Simulation summary

Formula & System & Theory & Remark & Specific resistance added to the clean boundary's [fΩ m²] & Specific resistance [fΩ m²] & Mean electron reflection probability [%] & Landauer conductance per area [×10¹⁵ S/m²] \\
\hline
Si at the Σ9 (221)[1$\bar{1}$0] symmetric tilt grain boundary in fcc Ir & interstitial, 2.25 solute atoms per nm² & PBEsol + Landauer transport & the same calculation in r2SCAN missed its lab check on pure metals' clean boundaries; may not be converged & 0.078 & 0.689 & 57.7 & 0.8372 \\
W at the Σ13(431)[$\bar{1}$11] symmetric tilt GB in bcc Mo & substituting for Mo, 0.99 solute atoms per nm² & LAK + Landauer transport & the same calculation in r2SCAN missed its lab check on pure metals' clean boundaries; the solute hardly binds there; the solute's site lies off the boundary plane; may not be converged & -0.004 & 0.859 & 49.5 & 0.5758 \\